First-principles data

the reaction Ru(MeCp)2* → Ru(MeCp)* + (MeCp)* on Ru(0001) precovered with 7.5 CO per nm² (1.59 nm² cell) was studied in RPBE//rev-vdW-DF2 (remark: the clean surface was searched harder than the layer; the clean surface's value is doubtful), where its energy of the transition state less that on the clean surface, both relative to the gas equals 1.12 eV.
Within optB88-vdW//rev-vdW-DF2, the splitting of H2* into 2 H* on NiSi(111) terminated by both Ni and Si, with Cl precoverage of 6.9 per nm² (supercell area of 1.16 nm²) (remark: the same calculation in rev-vdW-DF2 missed its lab check on clean surfaces' barriers; DFT didn't follow the whole path; it binds differently on the clean surface) is found to have an energy of the transition state less that on the clean surface, both relative to the gas of 0.44 eV.
Within rev-vdW-DF2, the reaction IrCp(CO)2* → IrCp(CO)* + CO* on Ir(111) precovered with 5.0 O per nm² (supercell area of 1.61 nm²) (remark: this method missed its lab check on clean surfaces' barriers; it binds differently on the clean surface) is found to have an energy of the transition state less that on the clean surface, both relative to the gas of 0.92 eV.
Within optB88-vdW//rev-vdW-DF2, MoO2Br2(a) → MoO2Br(a) + Br(a) on the Mo(321) surface with a preadsorbed bromine density of 6.3 atoms/nm² (supercell area of 1.11 nm²) (remark: the same calculation in rev-vdW-DF2 missed its lab check on clean surfaces' barriers; the saddle has no imaginary mode on a rigid slab; the layer rearranges into a higher form than its reference, and a lower one may exist; the clean surface's value is doubtful) is found to have an energy of the transition state less that on the clean surface, both relative to the gas of 3.22 eV.
Within r²SCAN+rVV10//rev-vdW-DF2, the splitting of adsorbed Rh(acac)(CO)2 into Rh(CH3C(O)CHC(CH2)O)(CO)2* and H* on Rh(211) with a preadsorbed CO density of 7.3 per nm² (1.78 nm² cell, acac: acetylacetonate) (remark: the same calculation in rev-vdW-DF2 missed its lab check on clean surfaces' barriers; the barrier may be too high, as the path starts above the reactants' lowest state; the slab's lower magnetic state isn't used; it binds differently on the clean surface) is found to have an energy of the transition state less that on the clean surface, both relative to the gas of 1.66 eV.
the reaction Cu(hfac)(vtms)* → Cu(CF3C(O)CC(CF3)O)(vtms)* + H* on Al-terminated θ-CuAl2(001) precovered with 1.6 hfac per nm² (1.83 nm² cell, hfac: hexafluoroacetylacetonate, vtms: vinyltrimethylsilane, SiC5H12) was studied in RPBE//rev-vdW-DF2 (remark: the surface itself rearranges; the layer rearranges into a higher form than its reference, and a lower one may exist; it binds differently on the clean surface), where its energy of the transition state less that on the clean surface, both relative to the gas equals 2.26 eV.
the reaction HCl* → Cl* + H* on Si-terminated MnP-type RhSi(011) (axes b < a < c) precovered with 8.8 Cl per nm² (1.58 nm² cell) was studied in RPBE//rev-vdW-DF2 (remark: the saddle has no imaginary mode on a rigid slab; it binds differently on the clean surface), where its energy of the transition state less that on the clean surface, both relative to the gas equals 1.06 eV.
Within RPBE//rev-vdW-DF2, the reaction Ti(N(CH3)2)2Cl2* → Ti(N(CH3)2)2Cl* + Cl* on Si-terminated C54-TiSi2(111) precovered with 5.1 I per nm² (supercell area of 1.36 nm²) (remark: the barrier may be too high, as the path starts above the reactants' lowest state; the layer rearranges into a higher form than its reference, and a lower one may exist; it binds differently on the clean surface) is found to have an energy of the transition state less that on the clean surface, both relative to the gas of 0.44 eV.